Calculated properties

Task: estimate the r2SCAN on HSE06 geometries result for the C-C pair (C_O–C_O) in hafnium(IV) oxide (space group No. 29) (charge -1, spin 1/2, on the O site with 4 Hf at a mean 2.18 Å and the O site with 4 Hf at a mean 2.18 Å, about C1 symmetry, nucleus: C with 1 C at 1.48 Å and 4 Hf at 2.14 to 2.45 Å, part of the defect, 1.48 Å from the atom with the most spin) (remark: the electron may be partly the host's own).
Answer: Voronoi atomic spin population ρ 0.200 electrons

Task: estimate the r2SCAN on HSE06 geometries result for Co incorporated on the Si sublattice in beta-carborundum (3C polytype, charge -1, spin 2, about D2d symmetry, nucleus: C with 3 Si at 1.85 Å and 1 Co at 1.99 Å, 1.99 Å from the atom with the most spin, mean of 4 alike).
Answer: Voronoi atomic spin population ρ 0.199 electrons